orthorhombic CoGa<sub>2</sub>Al (Cmcm) / r²SCAN / Fermi-level DOS projected onto Co 3d orbitals (per eV per Co atom) 0.42 / Fermi-level DOS projected onto Ga 4s orbitals (per eV per Ga atom) 0.035 / Fermi-level DOS projected onto Ga 4p orbitals (per eV per Ga atom) 0.15 / Fermi-level DOS projected onto Al 3p orbitals (per eV per Al atom) 0.088
CrRu (Cmmm) / r²SCAN / Fermi-level DOS projected onto Cr 3d orbitals (per eV per Cr atom) 0.73 / Fermi-level DOS projected onto Ru 4d orbitals (per eV per Ru atom) 0.61
GaY4AsS2 (P2/m, monoclinic) / r²SCAN / Fermi-level DOS projected onto Y 4d orbitals (per eV per Y atom) 0.27 / Fermi-level DOS projected onto Ga 4s orbitals (per eV per Ga atom) 0.002 / Fermi-level DOS projected onto Ga 4p orbitals (per eV per Ga atom) 0.34 / Fermi-level DOS projected onto As 4s orbitals (per eV per As atom) 0.001 / Fermi-level DOS projected onto As 4p orbitals (per eV per As atom) 0.073 / Fermi-level DOS projected onto S 3p orbitals (per eV per S atom) 0.039
tetragonal Mn<sub>2</sub>Co<sub>2</sub>IrPtGa<sub>2</sub> (P-4m2) / r²SCAN / Fermi-level DOS projected onto Mn 3d orbitals (per eV per Mn atom) 0.35 / Fermi-level DOS projected onto Co 3d orbitals (per eV per Co atom) 0.39 / Fermi-level DOS projected onto Ir 5d orbitals (per eV per Ir atom) 0.39 / Fermi-level DOS projected onto Pt 5d orbitals (per eV per Pt atom) 0.13 / Fermi-level DOS projected onto Ga 4s orbitals (per eV per Ga atom) 0.020 / Fermi-level DOS projected onto Ga 4p orbitals (per eV per Ga atom) 0.15
orthorhombic AgCuS<sub>2</sub> (Pmmm) / r²SCAN / Fermi-level DOS projected onto Ag 4d orbitals (per eV per Ag atom) 0.20 / Fermi-level DOS projected onto Cu 3d orbitals (per eV per Cu atom) 0.29 / Fermi-level DOS projected onto S 3p orbitals (per eV per S atom) 0.52
Sr2Ag3InAl4 (P-4m2) / r²SCAN / Fermi-level DOS projected onto Sr 4d orbitals (per eV per Sr atom) 0.53 / Fermi-level DOS projected onto Ag 4d orbitals (per eV per Ag atom) 0.067 / Fermi-level DOS projected onto In 5s orbitals (per eV per In atom) 0.023 / Fermi-level DOS projected onto In 5p orbitals (per eV per In atom) 0.28 / Fermi-level DOS projected onto Al 3p orbitals (per eV per Al atom) 0.54
orthorhombic La<sub>2</sub>Rh<sub>3</sub>Ga<sub>2</sub> (Cmcm) / r²SCAN / Fermi-level DOS projected onto La 5d orbitals (per eV per La atom) 0.31 / Fermi-level DOS projected onto La 4f orbitals (per eV per La atom) 0.065 / Fermi-level DOS projected onto Rh 4d orbitals (per eV per Rh atom) 0.46 / Fermi-level DOS projected onto Ga 4s orbitals (per eV per Ga atom) 0.045 / Fermi-level DOS projected onto Ga 4p orbitals (per eV per Ga atom) 0.36
PtAu3In2 (C2/m) / r²SCAN / Fermi-level DOS projected onto Pt 5d orbitals (per eV per Pt atom) 0.21 / Fermi-level DOS projected onto Au 5d orbitals (per eV per Au atom) 0.080 / Fermi-level DOS projected onto In 5s orbitals (per eV per In atom) 0.11 / Fermi-level DOS projected onto In 5p orbitals (per eV per In atom) 0.32
tetragonal Ti<sub>2</sub>MoRu (P4/mmm) / r²SCAN / Fermi-level DOS projected onto Ti 3d orbitals (per eV per Ti atom) 0.59 / Fermi-level DOS projected onto Mo 4d orbitals (per eV per Mo atom) 0.87 / Fermi-level DOS projected onto Ru 4d orbitals (per eV per Ru atom) 0.30
Ba3NiAu (C2/m) / r2SCAN+rVV10 / Fermi-level DOS projected onto Ba 5d orbitals (per eV per Ba atom) 0.82 / Fermi-level DOS projected onto Ni 3d orbitals (per eV per Ni atom) 0.52 / Fermi-level DOS projected onto Au 5d orbitals (per eV per Au atom) 0.036
Ga2Au2ZrCa (P-6m2, hexagonal) / r²SCAN / Fermi-level DOS projected onto Ca 3d orbitals (per eV per Ca atom) 0.18 / Fermi-level DOS projected onto Zr 4d orbitals (per eV per Zr atom) 0.64 / Fermi-level DOS projected onto Au 5d orbitals (per eV per Au atom) 0.039 / Fermi-level DOS projected onto Ga 4s orbitals (per eV per Ga atom) 0.010 / Fermi-level DOS projected onto Ga 4p orbitals (per eV per Ga atom) 0.10
orthorhombic TiBiSb (Ima2) / r²SCAN / Fermi-level DOS projected onto Ti 3d orbitals (per eV per Ti atom) 0.49 / Fermi-level DOS projected onto Bi 6s orbitals (per eV per Bi atom) 0.006 / Fermi-level DOS projected onto Bi 6p orbitals (per eV per Bi atom) 0.14 / Fermi-level DOS projected onto Sb 5s orbitals (per eV per Sb atom) 0.006 / Fermi-level DOS projected onto Sb 5p orbitals (per eV per Sb atom) 0.12
monoclinic Ag<sub>3</sub>BrF<sub>5</sub> (C2/m) / r²SCAN / Fermi-level DOS projected onto Ag 4d orbitals (per eV per Ag atom) 0.33 / Fermi-level DOS projected onto Br 4p orbitals (per eV per Br atom) 0.50 / Fermi-level DOS projected onto F 2p orbitals (per eV per F atom) 0.13
Cu2GeSiAs4 (I-4) / r²SCAN / Fermi-level DOS projected onto Cu 3d orbitals (per eV per Cu atom) 0.39 / Fermi-level DOS projected onto Ge 4s orbitals (per eV per Ge atom) 0.022 / Fermi-level DOS projected onto Ge 4p orbitals (per eV per Ge atom) 0.17 / Fermi-level DOS projected onto Si 3p orbitals (per eV per Si atom) 0.11 / Fermi-level DOS projected onto As 4s orbitals (per eV per As atom) 0.027 / Fermi-level DOS projected onto As 4p orbitals (per eV per As atom) 0.68
tetragonal ZrFeSi (P4/nmm) / r²SCAN / Fermi-level DOS projected onto Zr 4d orbitals (per eV per Zr atom) 0.65 / Fermi-level DOS projected onto Fe 3d orbitals (per eV per Fe atom) 0.51 / Fermi-level DOS projected onto Si 3p orbitals (per eV per Si atom) 0.13
orthorhombic CaFeTa<sub>2</sub>N<sub>4</sub> (Cmcm) / r²SCAN / Fermi-level DOS projected onto Ca 3d orbitals (per eV per Ca atom) 0.015 / Fermi-level DOS projected onto Fe 3d orbitals (per eV per Fe atom) 0.23 / Fermi-level DOS projected onto Ta 5d orbitals (per eV per Ta atom) 0.15 / Fermi-level DOS projected onto N 2p orbitals (per eV per N atom) 0.042
orthorhombic Sc<sub>3</sub>CrC<sub>3</sub> (Cmcm) / r²SCAN / Fermi-level DOS projected onto Sc 3d orbitals (per eV per Sc atom) 0.49 / Fermi-level DOS projected onto Cr 3d orbitals (per eV per Cr atom) 0.57 / Fermi-level DOS projected onto C 2p orbitals (per eV per C atom) 0.070
monoclinic V<sub>2</sub>MnPd<sub>6</sub> (C2/m) / r²SCAN / Fermi-level DOS projected onto V 3d orbitals (per eV per V atom) 2.03 / Fermi-level DOS projected onto Mn 3d orbitals (per eV per Mn atom) 0.34 / Fermi-level DOS projected onto Pd 4d orbitals (per eV per Pd atom) 0.43
Zr3Fe (C2/m) / r²SCAN / Fermi-level DOS projected onto Zr 4d orbitals (per eV per Zr atom) 0.89 / Fermi-level DOS projected onto Fe 3d orbitals (per eV per Fe atom) 0.57
Au2RuBr6 (C2/c) / r2SCAN+rVV10 / Fermi-level DOS projected onto Au 5d orbitals (per eV per Au atom) 0.12 / Fermi-level DOS projected onto Ru 4d orbitals (per eV per Ru atom) 0.92 / Fermi-level DOS projected onto Br 4p orbitals (per eV per Br atom) 0.15
orthorhombic Y<sub>6</sub>Ru<sub>2</sub>Al (Immm) / r²SCAN / Fermi-level DOS projected onto Y 4d orbitals (per eV per Y atom) 0.83 / Fermi-level DOS projected onto Ru 4d orbitals (per eV per Ru atom) 0.59 / Fermi-level DOS projected onto Al 3p orbitals (per eV per Al atom) 0.42
monoclinic LaAu<sub>3</sub>Ge (Cm) / r²SCAN / Fermi-level DOS projected onto La 5d orbitals (per eV per La atom) 0.83 / Fermi-level DOS projected onto La 4f orbitals (per eV per La atom) 0.096 / Fermi-level DOS projected onto Au 5d orbitals (per eV per Au atom) 0.077 / Fermi-level DOS projected onto Ge 4s orbitals (per eV per Ge atom) 0.050 / Fermi-level DOS projected onto Ge 4p orbitals (per eV per Ge atom) 0.35
monoclinic Y<sub>4</sub>Co<sub>3</sub>C<sub>5</sub> (C2/m) / r²SCAN / Fermi-level DOS projected onto Y 4d orbitals (per eV per Y atom) 0.45 / Fermi-level DOS projected onto Co 3d orbitals (per eV per Co atom) 0.42 / Fermi-level DOS projected onto C 2p orbitals (per eV per C atom) 0.11
orthorhombic ordered EuGe<sub>0.75</sub>Si<sub>0.25</sub> (Pmm2) / r²SCAN / Fermi-level DOS projected onto Eu 5d orbitals (per eV per Eu atom) 0.44 / Fermi-level DOS projected onto Eu 4f orbitals (per eV per Eu atom) 0.93 / Fermi-level DOS projected onto Ge 4s orbitals (per eV per Ge atom) 0.007 / Fermi-level DOS projected onto Ge 4p orbitals (per eV per Ge atom) 0.17 / Fermi-level DOS projected onto Si 3p orbitals (per eV per Si atom) 0.18